Calculated properties

r²SCAN+rVV10 gives perovskite SrTiO3 with 1 Y for Ti and 1 Nb for Ti in 4 formula units (lowest arrangement found, stress-free, space group P1) (remark: not checked against measurements) an average Nb bond length of 1.972 Å, a shortest nearest-neighbour bond length at Nb sites of 1.944 Å, an effective coordination number of Nb of 5.7, a maximum Nb displacement from the ideal position of 0.12 Å and a maximum O displacement from the ideal position of 0.58 Å.